Simulation summary

third transition state in the aqueous cleavage of the Sn-O bond of Sn(OH)3-OSi(OH)3 (a cluster model of a silicate of Sn) by HF with H3O⁺, 3 further explicit waters, etchant at 1 mol/L, its parts already together, a path on which the metal first binds the new group; at this point: Sn-O breaks; B3LYP-D4/C-PCM; d(Sn–O) for the bond to the leaving group: 3.248 Å; magnitude of the imaginary frequency ν‡: 59 cm⁻¹
β-Mo2N(001) surface reaction H2O(ad) + Br(ad) → HBr(ad) + OH(ad) (Mo/N termination); r2SCAN+rVV10//rev-vdW-DF2 (remark: the same calculation in rev-vdW-DF2 missed its lab check; only an estimate, as no saddle converged; the top lies below the separated reactants or products); barrier height from the separately adsorbed reactants: 1.46 eV
amorphous TiO2 with 4.1 OH/nm², reaction O-H* + HfCl4 → O-HfCl3* + HCl at a full inhibitor layer of acetylacetone (enol) (bound by Hacac + OH* → C5H7O2* + H2O; 2.0 per nm²), at a gas pressure of 10 Pa, in a 1.46 nm² simulation cell; transition-state theory on rev-vdW-DF2//r2SCAN+rVV10 (remark: not checked against measurements; one patch of a glass that a learned potential made; with estimated vibrations); Arrhenius activation energy referenced to the adsorbed state at 250 °C: 0.72 eV; log10[k(250 °C)/s⁻¹] for the adsorbed precursor state reacting: 6.2; common logarithm of the rate coefficient for the reverse process (per second) at 250 °C: 8.7; Arrhenius desorption energy E_des of the gaseous product, T = 250 °C: 0.38 eV; log10 of the desorption rate constant of the gaseous product in s⁻¹ at 250 °C: 12.2; log10 γ (γ = reaction probability per collision) at 250 °C: 0.0
molybdenum disilicide (I4/mmm, tetragonal), C11b structure, (110)[1-11] shear at a constant hydrostatic pressure of 4 GPa, other stress components relaxed, stress and strain relative to the hydrostatic state; r2SCAN meta-GGA; Si–Si distance for the most elongated Si–Si neighbor pair under 0% shear strain: 2.610 Å; Si–Si distance for the most elongated Si–Si neighbor pair under 1.4% shear strain: 2.626 Å; Si–Si distance for the most elongated Si–Si neighbor pair under 3.5% shear strain: 2.652 Å; Si–Si distance for the most elongated Si–Si neighbor pair under 7% shear strain: 2.699 Å; Si–Si distance for the most elongated Si–Si neighbor pair under 10.5% shear strain: 2.750 Å; Si–Si distance for the most elongated Si–Si neighbor pair under 14% shear strain: 2.804 Å
cubic indium oxide, In-vacancy-assisted migration of In-site Ga, path: the lowest for long-range travel, charge -3; HSE06 hybrid DFT (remark: not checked against measurements); migration barrier: 1.93 eV
the gas-phase dissociative electron attachment e⁻ + CHFBrI → CHFBr + I⁻; r2SCAN-D4//ωB97X-D3(BJ) (remark: not checked against measurements); minimum energy thermochemically required for the reaction at 0 K: -1.04 eV
wurtzite AlN (P63mc), C on N's site next to Ge on Al's site, charge +1, Cs symmetry, atom: the defect's C, with 1 Ge and 3 Al as neighbours; PBEsol at r2SCAN's lattice; Einstein frequency along the stiffest axis (all other atoms fixed): 750 cm⁻¹
aqueous cleavage of the Si-Sb bond of SiH2(OH)-SbH2 (a cluster model of antimony-doped silicon) by HF, 3 additional explicit H₂O, etchant at 1 mol L⁻¹, associative reaction path; DLPNO-CCSD(T)/CBS//B3LYP-D4 plus ωB97M-V/SMD solvation (remark: this method missed its lab check; in ωB97M-V/SMD it lies below a neighboring minimum, so is no barrier from that side); free energy of the second transition state (Si–Sb bond breaking) relative to the isolated reactants at 25 °C: 45.9 kJ mol⁻¹; free energy of the third activated complex (H transfer) relative to the sum of the individual reactant free energies at 25 °C: 32.9 kJ mol⁻¹
clean β-Si3N4(0001) slab, Cl atom (bonded to Si of the surface) of reacted SiH2Cl2 (split into ClH2Si (on N and Si) and Cl (on Si)), surface concentration Γ = 0.67 nm⁻²; PBEsol ΔSCF on r2SCAN+rVV10 geometries (remark: not checked against measurements; the surface is metastable, as it has a lower form; other products may be lower); chemical shift ΔEb of the chlorine 2p3/2 binding energy relative to chlorine bonded to silicon in SiH2Cl2 vapour: -1.29 eV
scandium-doped wurtzite GaN (12.5% of cation sites), fully relaxed, single Ga42Sc6N48 SQS; DFT (PBEsol) (remark: the same calculation in HSE06 missed its lab check); calculated band gap (counting any defect levels): 2.2 eV
2D GeSe (monolayer, SnS prototype), biaxial strain of +2%, optimized from a polar starting geometry; r2SCAN+rVV10 (remark: not checked against measurements); shortest Ge–Se bond length for 5-coordinate Ge: 2.52 Å; d_max(Ge–Se) for 5-coordinated Ge: 3.56 Å
gaseous FeI2, name: iron diiodide; PBE0-D3(BJ)//ωB97X-D3(BJ) (remark: not checked against measurements; probably a little low, as the bonds to iodine come out too short); VEA: 2.21 eV; anion VDE: 2.25 eV
underdense amorphous InGaZnO4 of density 5.24 g/cm³, O atom (bonded to 1 Ga and 2 Zn at 1.84 to 2.09 Å), defect-free, melt-quenched sample 1; HSE06 on r2SCAN geometries (remark: such values missed their lab check; a learned potential made the glass); C_Q(¹⁷O): 4.00 MHz
conversion of adsorbed CCH2OH and adsorbed oxygen into adsorbed CCHOH and adsorbed OH on Ru(0001); optB88-vdW//rev-vdW-DF2 (remark: not checked against measurements); reaction energy for separately adsorbed reactants and products: 0.33 eV
cubic BAs (F-43m), F on As's site, charge -1, 1 unpaired electron, F relaxed off the site, no free-carrier scattering, 1e20 defects/cm³; PBEsol (partly with r2SCAN force constants) + T-matrix and Boltzmann transport (remark: the same calculation in r2SCAN missed its lab check on dopants that give free carriers; leaves out scattering by the defect's spin or reorientation); LTC at 300 K with the defect modelled solely by its mass difference ΔM: 233 W/m-K; LTC at 300 K with the defect modelled solely by changes in interatomic force constants: 90.5 W/m-K
bare TiN(100) vs. a-SiO2, σ(OH) = 4.1 nm⁻², initial uptake of tricarbonyl(1,3-cyclohexadiene)ruthenium after the inhibitor acetic acid (100 Pa; a full layer wherever it stays), precursor partial pressure 10 Pa; transition-state theory on r2SCAN+rVV10 (no better than guessing on published processes) (remark: this method missed its lab check on sticking probabilities; first steps on ideal surfaces, not a film's selectivity; one patch of a glass that a learned potential made; the slab has a lower form; this approach missed its lab check on selectivity; uptake on TiN(100) may be too low); log₁₀ of the uptake-rate ratio of TiN(100) to SiO2 at 150 °C: -27.5; log₁₀ of the uptake-rate ratio of TiN(100) to SiO2 at 250 °C: -22.7